First-principles data

We ran rVV10 on trigonal HfTaS2Te2 in P3m1 and found that its C33 is 45.86 GPa, its C44 is 11.96 GPa and its Poisson's ratio (Hill) is 0.247.
When tetragonal Nb3TaMo4 in P4/mmm is calculated with HSE, the C33 is 419.1 GPa, the C44 is 41.60 GPa, the Poisson's ratio (Hill) is 0.371, the polycrystalline longitudinal elastic wave velocity vl is 5.553 km s⁻¹, the transverse wave speed cT in a polycrystalline solid is 2.514 km s⁻¹ and the Debye temperature derived from elastic moduli is 331.9 K.
When tetragonal In2AlP2As in I4/mmm is calculated with BEEF-vdW, the C33 is 134.4 GPa, the C44 is 23.06 GPa, the Poisson's ratio (Hill) is 0.299, the polycrystalline longitudinal elastic wave velocity vl is 4.644 km s⁻¹, the transverse wave speed cT in a polycrystalline solid is 2.488 km s⁻¹ and the Debye temperature derived from elastic moduli is 301.6 K.
When tetragonal Sr2RhCdN in P4/mmm (on the lattice of Sr2RhZnN) is calculated with GGA-PBEsol, the C33 is 302.1 GPa, the C44 is 36.35 GPa, the Poisson's ratio (Hill) is 0.287, the polycrystalline longitudinal elastic wave velocity vl is 4.567 km s⁻¹, the transverse wave speed cT in a polycrystalline solid is 2.495 km s⁻¹ and the Debye temperature derived from elastic moduli is 298.4 K.
When trigonal CuNiAl in P3m1 is calculated with GGA-PBEsol, the C33 is 270.8 GPa, the C44 is 64.19 GPa, the Poisson's ratio (Hill) is 0.315, the polycrystalline longitudinal elastic wave velocity vl is 5.800 km s⁻¹, the transverse wave speed cT in a polycrystalline solid is 3.015 km s⁻¹ and the Debye temperature derived from elastic moduli is 436.1 K.
When rhombohedral CdAlSbSe in R3m is calculated with vdW-DF-cx, the C33 is 94.62 GPa, the C44 is 17.32 GPa, the Poisson's ratio (Hill) is 0.320, the polycrystalline longitudinal elastic wave velocity vl is 4.051 km s⁻¹, the transverse wave speed cT in a polycrystalline solid is 2.086 km s⁻¹ and the Debye temperature derived from elastic moduli is 225.9 K.
When hexagonal Lu2AsTe in P6_3/mmc (on the lattice of Sc2AsTe) is calculated with r²SCAN, the C33 is 181.5 GPa, the C44 is 99.25 GPa, the Poisson's ratio (Hill) is 0.261, the polycrystalline longitudinal elastic wave velocity vl is 4.458 km s⁻¹, the transverse wave speed cT in a polycrystalline solid is 2.534 km s⁻¹ and the Debye temperature derived from elastic moduli is 295.6 K.
When CsZnInCl6 in P312 is calculated with optPBE-vdW, the C33 is 20.71 GPa, the C44 is 7.75 GPa, the Poisson's ratio (Hill) is 0.341, the polycrystalline longitudinal elastic wave velocity vl is 3.097 km s⁻¹, the transverse wave speed cT in a polycrystalline solid is 1.522 km s⁻¹ and the Debye temperature derived from elastic moduli is 160.0 K.
We ran rev-vdW-DF2 on hexagonal WSTe in P6_3mc and found that its C33 is 60.19 GPa, its C44 is 21.73 GPa and its Poisson's ratio (Hill) is 0.192.
We ran r²SCAN on hexagonal Hf2N2Se in P6_3/mmc and found that its C33 is 283.3 GPa, its C44 is 81.99 GPa, its Poisson's ratio (Hill) is 0.301, its polycrystalline longitudinal elastic wave velocity vl is 5.185 km s⁻¹, its transverse wave speed cT in a polycrystalline solid is 2.765 km s⁻¹ and its Debye temperature derived from elastic moduli is 374.5 K.
When tetragonal K5PtAgO2 in P4/mmm is calculated with GGA-PBEsol, the C33 is 68.86 GPa, the C44 is 8.01 GPa, the Poisson's ratio (Hill) is 0.270, the polycrystalline longitudinal elastic wave velocity vl is 3.375 km s⁻¹, the transverse wave speed cT in a polycrystalline solid is 1.895 km s⁻¹ and the Debye temperature derived from elastic moduli is 205.3 K.
When CaNiN in P42/mmc is calculated with HSE, the C33 is 154.1 GPa, the C44 is 44.76 GPa, the Poisson's ratio (Hill) is 0.283, the polycrystalline longitudinal elastic wave velocity vl is 6.741 km s⁻¹, the transverse wave speed cT in a polycrystalline solid is 3.710 km s⁻¹ and the Debye temperature derived from elastic moduli is 503.6 K.
When tetragonal Mg2Pt9Pd in P4/mmm is calculated with HSE, the C33 is 300.2 GPa, the C44 is 94.38 GPa, the Poisson's ratio (Hill) is 0.343, the polycrystalline longitudinal elastic wave velocity vl is 4.302 km s⁻¹, the transverse wave speed cT in a polycrystalline solid is 2.103 km s⁻¹ and the Debye temperature derived from elastic moduli is 285.1 K.
When hexagonal Nb2RuCu3 in P6_3/mmc is calculated with HSE, the C33 is 298.6 GPa, the C44 is 67.59 GPa, the Poisson's ratio (Hill) is 0.389, the polycrystalline longitudinal elastic wave velocity vl is 5.211 km s⁻¹, the transverse wave speed cT in a polycrystalline solid is 2.225 km s⁻¹ and the Debye temperature derived from elastic moduli is 310.1 K.
When chalcopyrite BeCN2 in I-42d is calculated with r²SCAN, the C33 is 595.7 GPa, the C44 is 394.8 GPa, the Poisson's ratio (Hill) is 0.146, the polycrystalline longitudinal elastic wave velocity vl is 14.91 km s⁻¹, the transverse wave speed cT in a polycrystalline solid is 9.602 km s⁻¹ and the Debye temperature derived from elastic moduli is 1716 K.
We ran r²SCAN on tetragonal Fe2NiPb in P4/mmm and found that its C33 is 196.5 GPa, its C44 is 41.22 GPa and its maximum site-projected spin moment is 2.923 μB.
When Nb3Mn2Ag in P4/mmm is calculated with GGA-PBEsol, the C33 is 263.4 GPa, the C44 is 74.97 GPa, the Poisson's ratio (Hill) is 0.331, the polycrystalline longitudinal elastic wave velocity vl is 5.643 km s⁻¹, the transverse wave speed cT in a polycrystalline solid is 2.839 km s⁻¹ and the Debye temperature derived from elastic moduli is 383.6 K.
We ran GGA-PBEsol on trigonal sodium hexafluorotitanate in P-31m and found that its C33 is 80.07 GPa, its C44 is 33.63 GPa, its Poisson's ratio (Hill) is 0.274, its polycrystalline longitudinal elastic wave velocity vl is 5.233 km s⁻¹, its transverse wave speed cT in a polycrystalline solid is 2.918 km s⁻¹ and its Debye temperature derived from elastic moduli is 411.6 K.
When Zr2AlC MAX phase in P6_3/mmc is calculated with GGA-PBEsol, the C33 is 235.9 GPa, the C44 is 93.79 GPa, the Poisson's ratio (Hill) is 0.205, the polycrystalline longitudinal elastic wave velocity vl is 6.947 km s⁻¹, the transverse wave speed cT in a polycrystalline solid is 4.231 km s⁻¹ and the Debye temperature derived from elastic moduli is 541.1 K.
When tetragonal Hf2Cu2PbSiAs2 in P-4m2 is calculated with GGA-PBEsol, the C33 is 178.5 GPa, the C44 is 65.04 GPa, the Poisson's ratio (Hill) is 0.273, the polycrystalline longitudinal elastic wave velocity vl is 4.499 km s⁻¹, the transverse wave speed cT in a polycrystalline solid is 2.516 km s⁻¹ and the Debye temperature derived from elastic moduli is 324.9 K.
We ran r²SCAN on trigonal CsKNaP in P-3m1 and found that its C33 is 9.82 GPa, its C44 is 9.62 GPa, its Poisson's ratio (Hill) is 0.217, its polycrystalline longitudinal elastic wave velocity vl is 2.966 km s⁻¹, its transverse wave speed cT in a polycrystalline solid is 1.783 km s⁻¹ and its Debye temperature derived from elastic moduli is 179.5 K.
We ran r²SCAN+rVV10 on CdCoSe2 in P-4m2 (remark: not the ground state) and found that its C33 is 20.74 GPa, its C44 is 14.89 GPa, its maximum site-projected spin moment is 2.519 μB and its Poisson's ratio (Hill) is 0.293.
When rhombohedral Sr2CuO2I in R-3m is calculated with r²SCAN, the C33 is 85.96 GPa, the C44 is 16.83 GPa, the Poisson's ratio (Hill) is 0.322, the polycrystalline longitudinal elastic wave velocity vl is 4.114 km s⁻¹, the transverse wave speed cT in a polycrystalline solid is 2.110 km s⁻¹ and the Debye temperature derived from elastic moduli is 243.8 K.
When rhombohedral Mg3Cu2In2 in R-3m is calculated with r²SCAN, the C33 is 80.72 GPa, the C44 is 27.01 GPa, the Poisson's ratio (Hill) is 0.321, the polycrystalline longitudinal elastic wave velocity vl is 4.190 km s⁻¹, the transverse wave speed cT in a polycrystalline solid is 2.151 km s⁻¹ and the Debye temperature derived from elastic moduli is 268.6 K.
When MnCoF6 in R-3 is calculated with GGA-PBEsol, the C33 is 114.5 GPa, the C44 is 58.46 GPa, the maximum site-projected spin moment is 2.705 μB, the Poisson's ratio (Hill) is 0.135, the polycrystalline longitudinal elastic wave velocity vl is 4.710 km s⁻¹ and the transverse wave speed cT in a polycrystalline solid is 3.059 km s⁻¹.